Within DFT (r2SCAN), orthorhombic Ti-Tc-Ru compound Ti3TcRu2 (space group No. 65) is found to have a shear modulus of 108 GPa and a Young's modulus of 279 GPa.
orthorhombic FLa32O31S16Se8 (space group No. 25) (spin-restricted) was studied in DFT (r2SCAN), where its formation energy equals -3.15 eV/atom.
Within HSEsol, triclinic Cd8Cu15GaPbSi7Te32 (space group No. 1) is found to have a net magnetic moment of 0.00 μB/atom.
Ruddlesden-Popper BaFe2La2O7 was studied in r2SCAN+U, where its shear modulus equals 80 GPa and its Young's modulus equals 206 GPa.
rhombohedral Al7As7Ga6MoSSb6 (space group No. 146) was studied in r2SCAN+rVV10, where its net magnetic moment equals 0.00 μB/atom.
Within RPBE, the (001) surface of NiP (space group Pbca) (slab: large) is found to have an adsorption energy of COOH by RPBE of -0.21 eV, an adsorption energy of HCOO by RPBE of -0.35 eV and an adsorption energy of COOH less that of HCOO by RPBE of 0.14 eV.
Within r2SCAN+rVV10, rhombohedral Ag3S6Sb2Sc(11-20) (space group No. 146) is found to have a surface energy of 0.52 J/m2.
Within DFT (r2SCAN), trigonal scandium cobalt germanide Sc4Co7Ge (space group No. 164) is found to have a largest atomic moment of 1.71 μB, a magnetisation of 0.62 T, a size of the spin polarisation at Fermi level of 49 % and a lead of parallel spins over the best other order of 10 meV per magnetic atom.
monoclinic BeN40Si30 (space group No. 6) was studied in DFT (r2SCAN), where its bulk modulus equals 246 GPa.
Within DFT (r2SCAN), Gd2HfO5 (space group Cmcm) is found to have a bulk modulus of 148 GPa.
cubic Ni-Zn compound Ni5Zn8 (space group No. 217) was studied in DFT-LDA, where its formation energy equals -0.22 eV/atom.
MgNi4In (space group F-43m) was studied in DFT (r2SCAN), where its bulk modulus equals 150 GPa.
Within a learned potential, harmonic, on a structure that the potential relaxed and DFT didn't, tetragonal Ag15CuN32NbP15 (space group No. 82) (element: Cu) is found to have a lowest optical phonon at Γ (negative if imaginary) by a learned potential of 76 cm⁻¹, a highest phonon at Γ without the LO shift by a learned potential of 1139 cm⁻¹, a lowest phonon among the waves that double the cell (negative if imaginary) by a learned potential of 55 cm⁻¹, a most imaginary phonon (negative, or 0 if there is none) by a learned potential of 0 cm⁻¹, a top of the phonon spectrum by a learned potential of 1183 cm⁻¹ and a mean phonon frequency by a learned potential of 476 cm⁻¹.
Within hybrid DFT (HSE06), monoclinic AlMg6SbTe7Zn (space group No. 6) (carriers: holes) is found to have a hole mass in HSE06, in the lightest direction of 0.23 mₑ, a hole mass in HSE06, in the heaviest direction of 28.7 mₑ, an assured density-of-states mass of the holes in HSE06 of 0.83 mₑ, a complexity factor of the holes in HSE06 of 2.0, an assured complexity factor of the holes in HSE06 of 2.0 and a least vertical distance from the holes' band to the next, near its edge, in HSE06 of 0.06 eV.
Within DFT (r2SCAN), tetragonal strontium zinc oxide Sr4Zn2O (space group No. 129) is found to have a density of 4.19 g/cm³, an energy above competing phases of 77 meV/atom, a cohesive energy of 2.74 eV/atom and a states at Fermi level of 0.47 per eV per atom.
Within HSE06, as a correction to r2SCAN, orthorhombic Gd2O5Ti(210) (against: GaAs) is found to have an ionisation energy by HSE06 of 7.19 eV and an electron affinity by HSE06 of 1.97 eV.
Within DFT (r2SCAN), the (02-21) surface of Ba2Pt3Ag6Cd8 (space group R-3m) is found to have a work function of 3.58 eV.
Within DFT (r2SCAN), Cr2SnF7 (space group P2) is found to have a volume of 13.5 Å³/atom.
tetragonal Au3CoCu4Ni7Pt13 (space group No. 99) was studied in DFT (r2SCAN) (remark: the magnetic order is undecided), where its largest atomic moment equals 2.25 μB, its magnetisation equals 0.39 T, its size of the spin polarisation at Fermi level equals 54 % and its lead of parallel spins over the best other order equals 0.0 meV per magnetic atom.
Cr2GeC MAX phase (space group P63/mmc) was studied in DFT (PBEsol) (remark: the magnetic order is undecided), where its largest atomic moment equals 0.47 μB, its magnetisation equals 0.00 T, its size of the spin polarisation at Fermi level equals 0.00 % and its lead of parallel spins over the best other order equals -3 meV per magnetic atom.
Within DFT (r2SCAN), rhombohedral Zr-Fe-Co compound Zr2Fe3Co(01-12) (space group No. 166) is found to have a surface energy of 2.45 J/m2.
trigonal Hf-Ta-Fe compound Hf3TaFe8 (space group No. 156) was studied in DFT (r2SCAN), where its theoretical band gap equals 0.00 eV.
Within r2SCAN+rVV10, cubic francium oxide Fr2O (space group No. 227) is found to have a shear modulus of 8 GPa and a Young's modulus of 21 GPa.
Within DFT (r2SCAN), hexagonal sodium tantalum sulfide NaTaS2 (space group No. 187) is found to have a volume of 17.8 Å³/atom.
tetragonal mercury zinc beryllium telluride HgZn2Be2Te5 (space group No. 119) was studied in r2SCAN+rVV10, where its volume equals 27.1 Å³/atom.
Pd3Pb2S2 (space group R-3m) (compare: structure) was studied in RPBE against the same structure relaxed again, where its energy in RPBE above the lower structure in its try's report equals 12 meV per atom.
rhombohedral BaC12O8Zr16 (space group No. 166) was studied in DFT (r2SCAN), where its shear modulus equals 71 GPa and its Young's modulus equals 178 GPa.
monoclinic titanium tantalum silicide TiTa3Si2 (space group No. 11) was studied in DFT (r2SCAN), where its formation energy equals -0.63 eV/atom.
Within DFT (r2SCAN), triclinic iron nickel nitride FeNi7N (space group No. 1) (remark: the magnetic order is undecided) is found to have a largest atomic moment of 3.20 μB, a magnetisation of 0.00 T, a size of the spin polarisation at Fermi level of 0.00 % and a lead of parallel spins over the best other order of -1 meV per magnetic atom.
rhombohedral H3KO4Ti (space group No. 146) was studied in hybrid DFT (HSE06), where its volume equals 13.9 Å³/atom.
tetragonal Co-Pd compound Co2Pd(102) (space group No. 139) was studied in DFT (r2SCAN), where its surface energy equals 2.00 J/m2.
trigonal rhodium germanide Rh3Ge2(01-11) (space group No. 164) was studied in DFT (r2SCAN), where its work function equals 4.76 eV.